Computed values

## SrLi2Na2P2 (space group R-3m), (11-20) face, thickness t = 4.4 Å
r²SCAN results
VBM depth below vacuum: 2.9 eV

## MgAgInSe3 (space group Cm), (010) surface, 4.2 Å film
HSE12s results
VBM depth below vacuum: 6.4 eV

## BiAs3 (space group R-3m), (0001) face, thickness t = 3.7 Å
LDA results
VBM depth below vacuum: 5.3 eV

## AlCoLa2O6 (space group R-3), (11-20) face, thickness t = 10.7 Å
HISS results
VBM depth below vacuum: 7.6 eV

## In8Te3Se3S2, sheet
r2SCAN+D3(BJ) results
remark: doubtful
VBM depth below vacuum: 6.0 eV

## MnMg4STe4 (space group I-4), (100) face, thickness t = 4.9 Å
GGA-PBEsol results
VBM depth below vacuum: 5.3 eV

## GaAuTe3 (space group P-1), (010) face, thickness t = 12.8 Å
GGA-PBEsol results
VBM depth below vacuum: 4.6 eV

## CaLi2Br4 (space group C2/m), (110) face, thickness t = 8.1 Å
PBEsol+D3(BJ) results
VBM depth below vacuum: 6.8 eV

## Rb3OI (space group P63/mmc), (11-20) face, thickness t = 7.7 Å
r2SCAN+D4 results
VBM depth below vacuum: 2.1 eV

## Sn2Pt3SeS9 (space group Cm), 2D form, 2 ML
r²SCAN results
remark: doubtful
VBM depth below vacuum: 6.1 eV

## AlGeP (space group P3m1), (11-20) face, thickness t = 3.9 Å
LDA results
VBM depth below vacuum: 5.3 eV

## HfAuN (space group R-3m), (10-11) surface, 12.1 Å film
vdW-DF-C09 results
remark: doubtful: the cells may differ in a second way, such as a distortion that only some of them made, so their differences needn't come from the stated change
VBM depth below vacuum: 4.8 eV

## In5AsSb4 (space group I-4), (100) face, thickness t = 15.2 Å
GAM results
VBM depth below vacuum: 4.2 eV

## NbTl2CsTe4 (space group I-42m), (100) face, thickness t = 12.3 Å
GGA-PBEsol results
VBM depth below vacuum: 5.1 eV

## CsPO2H2 (space group Pnma), (010) surface, 9.9 Å film
v2-sregTM results
VBM depth below vacuum: 5.6 eV

## ZnInScSe3 (space group Cmcm), (110) face, thickness t = 3.7 Å
GGA-PBEsol results
VBM depth below vacuum: 4.8 eV